Calculated properties

(110) tetragonal MoTaO4 surface (I41md, No. 109), thickness t = 4.9 Å by DFT-r2SCAN → average nearest-neighbor distance 1.899 Å, film thickness (nucleus to nucleus) 4.522 Å, min. internuclear distance 1.828 Å
YCoRuGe2 (I-4m2), (100) surface, 4.0 Å film by rev-vdW-DF2 (remark: doubtful: it includes the strain energy of another functional's geometry) → surface energy σ 1.80 J/m²
rhombohedral RuLaCa2O6 (R-3, No. 148) by DFT-r2SCAN → strong optical absorption onset E_onset at 10 μm⁻¹ 2.345 eV, R(589 nm) 23.24 %, refractive index at 589 nm 2.858, extinction coefficient k at 589 nm 0.090, refractive index at 193 nm 2.260, extinction coefficient k at 193 nm 1.036
(010) orthorhombic AlAg4Au surface (Cmmm, No. 65), thickness t = 12.5 Å by HSE03 (remark: doubtful: it includes the strain energy of another functional's geometry) → surface energy σ 0.94 J/m²
rhombohedral Ge7Si4C3 (R3m, No. 160), neutral missing germanium atom (VGe) (site 2 of 7), 42-atom cell, chemical potentials of the pure elements by DFT-HSE06 (remark: doubtful: it includes the strain energy of another functional's geometry) → defect formation enthalpy ΔHf 1.75 eV
tetragonal Y2SrF8 (P4/mmm, No. 123), neutral fluorine self-interstitial (F_i), 33-atom supercell by DFT-HSE06 → computed max. energy gap near EF 7.970 eV, computed gap between the highest occupied and lowest unoccupied levels 1.122 eV, total spin moment per cell 1 μB, largest on-site spin moment 0.833 μB
monoclinic TiZrSe2Te2 (Pm, No. 6), atomically thin sheet, 1-layer slab by DFT-r2SCAN (remark: doubtful: it includes the strain energy of another functional's geometry) → formation enthalpy -1.15 eV per atom
hexagonal ZnAgHf (P-62m, No. 189), neutral silver-on-hafnium antisite (AgHf), 27-atom supercell by r2SCAN+SOC → electronic density of states near the Fermi level (within about 0.4 eV) 0.569 states/eV per atom
(100) monoclinic MnV10 surface (C2/m, No. 12), thickness t = 6.9 Å by DFT-PBEsol → electronic density of states near the Fermi level (within about 0.2 eV) 1.338 states/eV per atom
TaVMo (P4/nmm), (100) surface, 4.7 Å film by DFT-r2SCAN → average nearest-neighbor distance 2.529 Å, film thickness (nucleus to nucleus) 2.951 Å, min. internuclear distance 2.410 Å
chalcopyrite GaCuTe2 (I-42d, No. 122), tin incorporated on the tellurium sublattice (SnTe), 1 out of 16 by PET-OMAD-S+D3(BJ) (machine-learned potential) → ΔE_sub 1.33 eV
(001) orthorhombic Rb2SbF5 surface (Cmcm, No. 63), thickness t = 16.9 Å by DFT-HSE06 → surface energy σ 0.23 J/m²
(11-20) rhombohedral KFrCl2 surface (R-3m, No. 166), thickness t = 9.3 Å by DFT-r2SCAN → electron affinity (EA) 1.09 eV
tetragonal Zn3AuSr (I4mm, No. 107), neutral boron interstitial defect (B_i), 25-atom cell, chemical potentials of the pure elements by r2SCAN+SOC → defect formation enthalpy ΔHf 1.53 eV
tetragonal AlCu2Co2 (I4/mmm, No. 139) by DFT (LDA) → incompressibility 207 GPa
tetragonal Ni3Pd2Pt2Fe3 (P4mm, No. 99) by DFT-PBEsol → electronic density of states near the Fermi level (within about 0.4 eV) 1.061 states/eV per atom, spin polarization P close to the Fermi level -45.60 %, modulus of rigidity (Hill average) 90.43 GPa, Young's modulus (Voigt–Reuss–Hill average) 239.0 GPa, C11 379.1 GPa, C12 111.6 GPa
tetragonal NbTi2CN2 (I4mm, No. 107), neutral missing titanium atom (VTi) (next to 1 C and 5 N), 54-atom cell, chemical potentials of the pure elements by DFT-PBEsol → defect formation enthalpy ΔHf 4.16 eV
hexagonal InAgNi2 (P-6m2, No. 187), copper incorporated on the silver sublattice (CuAg) (site 2 of 3), 1 out of 9 by DFT-PBEsol → electronic density of states near the Fermi level (within about 0.4 eV) 0.959 states/eV per atom
hexagonal CoIrRu2 (P-6m2, No. 187) by SevenNet-l3i5 (machine-learned potential) → C44 74.23 GPa, ν_VRH 0.357, polycrystalline P-wave velocity 5.091 km s⁻¹, polycrystalline transverse sound velocity 2.399 km s⁻¹, Debye temperature (elastic) 337.1 K
tetragonal Ti4HfC2N3 (I4mm, No. 107) by DFT-r2SCAN → formation enthalpy -1.59 eV per atom
orthorhombic ZnCdMgS3 (Imm2, No. 44) by DFT-PBEsol → modulus of rigidity (Hill average) 21.48 GPa, Young's modulus (Voigt–Reuss–Hill average) 58.11 GPa, ν_VRH 0.352, polycrystalline P-wave velocity 5.020 km s⁻¹, polycrystalline transverse sound velocity 2.398 km s⁻¹, Debye temperature (elastic) 286.1 K
TlTm, thin (110)-oriented layer, roughly 11 angstroms thick by DFT-PBEsol → unit-cell parameter a 3.765 Å, unit-cell parameter b 5.324 Å, average nearest-neighbor distance 3.244 Å, thickness excluding van der Waals radii 8.066 Å
(11-20) rhombohedral SnGe4S2Se3 surface (R3m, No. 160), thickness t = 7.8 Å by MACE-MPA-0 (machine-learned potential) → surface energy σ 0.13 J/m²
double perovskite ReLa2LiO6, neutral missing oxygen atom (VO) (site 2 of 3), 40-atom supercell by HSEsol → computed max. energy gap near EF 1.091 eV, computed gap between the highest occupied and lowest unoccupied levels 1.091 eV, total spin moment per cell 10 μB, largest on-site spin moment 1.625 μB